RPBE run on (22-49)[1-100] STGB in hcp Ru (remark: not checked against measurements) finished: work of separation of the interface = 3.95 J/m²
RPBE run on the (431) twin boundary in β-Sn (remark: not checked against measurements; a lower structure may exist; the work of separation may be too high) finished: work of separation of the interface = 0.56 J/m²